According to DFT (r2SCAN), a Ge(SeO<sub>3</sub>)<sub>2</sub>(010) slab (space group No. 14) (outermost layer O, subsurface O, Se, O and Ge) has a filled surface states above valence top of 0.97 eV and a tensile surface stress averaged over directions of 0.2 N/m.
According to DFT (r2SCAN), a CoSF(001) slab (space group No. 10) (outermost layer a half-occupied layer of F, subsurface a half-occupied layer of Co, a half-occupied layer of F and S) has a filled surface states above valence top of 0.17 eV and a tensile surface stress averaged over directions of 1.0 N/m.
According to r²SCAN+rVV10, a NH<sub>4</sub>In(HPO<sub>3</sub>)<sub>2</sub>(10-10) slab (space group No. 186) (outermost layer a half-occupied layer of H<sub>2</sub>P<sub>2</sub>, subsurface O) has a filled surface states above valence top of 0.95 eV, an empty surface states below conduction bottom of 1.89 eV and a tensile surface stress averaged over directions of 0.6 N/m.
According to DFT (r2SCAN), a calcite-type InBO<sub>3</sub>(10-17) slab (outermost layer a half-occupied layer of InO<sub>2</sub>, subsurface BO) has a filled surface states above valence top of 0.84 eV, an empty surface states below conduction bottom of 0.28 eV and a tensile surface stress averaged over directions of -0.1 N/m.
At the DFT (r2SCAN) level, a Ba<sub>3</sub>O<sub>2</sub>S(10-12) slab (space group No. 164) (outermost layer Ba, subsurface O) shows a filled surface states above valence top of 0.35 eV and a tensile surface stress averaged over directions of 1.1 N/m.
According to r²SCAN+rVV10, an ordered SrSe<sub>0.25</sub>S<sub>0.75</sub>(201) slab (space group No. 12) (outermost layer a half-occupied layer of Se, subsurface Sr) has a filled surface states above valence top of 0.54 eV and a tensile surface stress averaged over directions of 0.4 N/m.
According to DFT (r2SCAN), a Sr<sub>3</sub>Sn<sub>2</sub>O<sub>7</sub>(001) slab (space group No. 63) (outermost layer a half-occupied layer of O, subsurface Sr<sub>3</sub>Sn<sub>2</sub>O<sub>3</sub>) has a filled surface states above valence top of 0.53 eV, an empty surface states below conduction bottom of 0.43 eV and a tensile surface stress averaged over directions of 0.9 N/m.
According to DFT (r2SCAN), a GdAlO<sub>3</sub> perovskite(100) slab (outermost layer 2 O, subsurface Gd, Al<sub>2</sub>O<sub>2</sub>, Gd, 2 O, 2 O, Gd and Al<sub>2</sub>O) has a filled surface states above valence top of 0.49 eV, an empty surface states below conduction bottom of 0.41 eV and a tensile surface stress averaged over directions of 1.8 N/m.
At the DFT (r2SCAN) level, an ordered Ga<sub>1.75</sub>Al<sub>0.25</sub>O<sub>3</sub>(010) slab (space group No. 2) (outermost layer O, subsurface Ga, O, Ga, 2 O, Ga, O, Ga, O, O and Al) shows a filled surface states above valence top of 0.61 eV and a tensile surface stress averaged over directions of -0.8 N/m.
According to DFT (r2SCAN), a monoclinic double perovskite Sr<sub>2</sub>InNbO<sub>6</sub>(010) slab (outermost layer O, subsurface O and Sr) has a filled surface states above valence top of 0.90 eV, an empty surface states below conduction bottom of 0.30 eV and a tensile surface stress averaged over directions of 0.7 N/m.
According to r²SCAN+U, a columbite-type NiV<sub>2</sub>O<sub>6</sub>(110) slab (space group No. 60) (outermost layer O, subsurface O and NiV) has a filled surface states above valence top of 0.43 eV and a tensile surface stress averaged over directions of 0.1 N/m.
At the DFT (r2SCAN) level, a KH<sub>2</sub>PO<sub>4</sub>(100) slab (space group No. 43) (outermost layer O, subsurface HO) shows a filled surface states above valence top of 0.44 eV, an empty surface states below conduction bottom of 0.25 eV and a tensile surface stress averaged over directions of 0.2 N/m.
According to DFT (r2SCAN), a CaLaAl<sub>3</sub>O<sub>7</sub>(001) slab (space group No. 4) (outermost layer O, subsurface LaAlO) has a filled surface states above valence top of 1.03 eV and a tensile surface stress averaged over directions of -0.2 N/m.
At the r²SCAN+rVV10 level, the (011) surface of YMgScSe4 (space group Imma) (ending in half a plane of Y over Mg) shows a filled surface states above valence top of 0.40 eV and a tensile surface stress averaged over directions of 0.4 N/m.
According to DFT (r2SCAN), the (001) surface of InCrO4F (space group C2/m) (ending in O over Cr) has a filled surface states above valence top of 0.54 eV and a tensile surface stress averaged over directions of 1.2 N/m.
At the DFT (r2SCAN) level, a hexagonal ZnTiO<sub>3</sub>(10-14) slab (outermost layer O, subsurface 2 O) shows a filled surface states above valence top of 0.14 eV and a tensile surface stress averaged over directions of 2.2 N/m.
At the DFT (r2SCAN) level, a KHTeOF<sub>4</sub>(001) slab (space group No. 4) (outermost layer O, subsurface HF) shows a filled surface states above valence top of 0.14 eV and a tensile surface stress averaged over directions of 0.0 N/m.
At the r²SCAN+rVV10 level, a MnPSe<sub>3</sub>(10-11) slab (space group No. 148) (outermost layer P, subsurface Se) shows a filled surface states above valence top of 0.20 eV, an empty surface states below conduction bottom of 0.78 eV and a tensile surface stress averaged over directions of 0.5 N/m.
At the r²SCAN+U level, a rhombohedral La<sub>2</sub>NiMnO<sub>6</sub>(10-14) slab (outermost layer 2 O, subsurface La<sub>2</sub>NiMnO<sub>2</sub>) shows a filled surface states above valence top of 0.11 eV, an empty surface states below conduction bottom of 0.37 eV and a tensile surface stress averaged over directions of 1.1 N/m.
According to r²SCAN+rVV10, a K<sub>2</sub>ZnCl<sub>4</sub>(110) slab (space group No. 33) (outermost layer 2 Cl, subsurface K) has a filled surface states above valence top of 0.42 eV and a tensile surface stress averaged over directions of 0.0 N/m.
At the DFT (r2SCAN) level, the (110) surface of SrLa3MgAlO8 (space group Amm2) (ending in SrLa3MgAlO8 over SrLa3MgAlO8) shows a filled surface states above valence top of 0.12 eV and a tensile surface stress averaged over directions of 0.6 N/m.
According to DFT (r2SCAN), the (001) surface of MgB2S4O16 (space group C2/c) (ending in O over SO) has a filled surface states above valence top of 0.93 eV, an empty surface states below conduction bottom of 0.31 eV and a tensile surface stress averaged over directions of -0.1 N/m.
At the r²SCAN+rVV10 level, a BaAg<sub>4</sub>Te<sub>3</sub>(100) slab (space group No. 123) (outermost layer a half-occupied layer of Ag<sub>2</sub>Te<sub>2</sub>, subsurface BaAg<sub>2</sub>Te) shows a filled surface states above valence top of 0.32 eV and a tensile surface stress averaged over directions of -0.4 N/m.
At the DFT (r2SCAN) level, an In<sub>2</sub>O<sub>3</sub>(001) slab (space group No. 60) (outermost layer a half-occupied layer of O, subsurface O and In) shows a filled surface states above valence top of 0.54 eV and a tensile surface stress averaged over directions of 2.2 N/m.